Calculated properties

A (0001)-oriented surface of AlCo2Fe2 (R-3m) (slab thickness = 8.3 Å) was studied in PBEsol, where its net magnetic moment equals 1.53 μB per atom.
Mn2Ta2O7 (C2/m) was studied in r2SCAN (remark: not the ground state), where its net magnetic moment equals 0.91 μB per atom.
Within HSE03, a sheet of AgCrP2S6 (P2/c) (2 layers) (remark: not the ground state) is found to have a net magnetic moment of 0.30 μB per atom.
Within vdW-DF2, PrRuSi2 (P21/m) is found to have a net magnetic moment of 0.56 μB per atom.
Within r2SCAN+rVV10, Al2Fe3Si (P63/mmc) is found to have a net magnetic moment of 0.89 μB per atom.
Within rVV10, a nanosheet of AgP2VS6 (P2/c) (1-layer-thick film) (remark: not the ground state) is found to have a net magnetic moment of 0.20 μB per atom.
A (10-10)-oriented surface of Co2Nb (P63/mmc) (slab thickness = 8.2 Å) was studied in r2SCAN, where its net magnetic moment equals 1.22 μB per atom.
Within r2SCAN, a slab model of the (100) surface of Ir2TaScCa (ca. 9 Å thick, outermost iridium exchanged for copper) is found to have a net magnetic moment of 0.15 μB per atom.
Within PBEsol, a (010)-oriented surface of Ni3TlO6 (C2/m) (slab thickness = 12.7 Å) is found to have a net magnetic moment of 0.04 μB per atom.
Within PBEsol, Sc2V2AsP3O16 (Cm) is found to have a net magnetic moment of 0.17 μB per atom.
RuLi2Na3O4 (C2) was studied in SCAN+rVV10, where its net magnetic moment equals 0.30 μB per atom.
A (110)-oriented surface of AlCuNiCo (F-43m) (slab thickness = 7.9 Å) was studied in LDA, where its net magnetic moment equals 0.08 μB per atom.
Within PBEsol, Sr4TiCoO8 (Cmmm) is found to have a net magnetic moment of 0.07 μB per atom.
A (100) film of SrCo2Ga2 (about 10 Å thick, with Sn for the outermost Ga) was studied in PBEsol, where its net magnetic moment equals 0.12 μB per atom.
ZrMnS3 (P21/m) was studied in r2SCAN, where its net magnetic moment equals 1.00 μB per atom.
A slab model of the (110) surface of AgMg3Sr4 (~11 Å thick, indexed on the ordered crystal's axes, outermost Sr replaced by Eu) was studied in HSE06, where its net magnetic moment equals 0.97 μB per atom.